First-principles data

## Sr3Ga4Ge2 (C2/m)
r²SCAN results
absorption cross section per unit volume of a small sphere in water from 400 to 700 nm: 12 μm²/μm³
absorption cross section per unit volume of a small sphere in water from 700 to 1350 nm: 7.4 μm²/μm³

## Au4Sn2BiSb (I4/mmm)
r²SCAN results
CIE 1976 lightness: 93
CIELAB a* (+ red, − green): -2
b* (CIELAB color): -2
CIELAB chroma C*: 3

## Sr6MgAg5 (Immm)
r²SCAN results
unscreened Drude plasma energy: 4.55 eV
smallest eigenvalue of the unscreened plasma frequency tensor: 4.26 eV
position of the lowest plasmon resonance: 7.01 eV
plasmonic quality factor −ε1/ε2 at 633 nm: 0.11
fraction of incident sunlight absorbed by an opaque specimen: 38 %
fraction of daylight transmitted by a 10-nm-thick film: 44 %

## CaGe2NbO7 (C2)
r²SCAN results
volume per atom: 13.1 A^3/atom

## SrMgCr2O8 (P-3m1)
r²SCAN results
NN Cr–O separation: 1.62 Å
NN Mg–O separation: 2.05 Å
NN Sr–O separation: 2.62 Å

## ScTiRuO6 (P-31c)
r²SCAN results
volume per atom: 11.1 A^3/atom

## CoRh2Ga3 (P4/mmm)
r²SCAN results
cobalt 3d occupation number per atom: 8.0
Co 3d-band center vs. EF (occupied states): -2.11 eV
rhodium 4d occupation number per atom: 8.4
Rh 4d-band center vs. EF (occupied states): -3.10 eV
gallium 4s occupation number per atom: 1.0
Ga 4s-band center vs. EF (occupied states): -8.11 eV

## SrNi2In3 (Cmcm)
r²SCAN results
volume per atom: 21.2 A^3/atom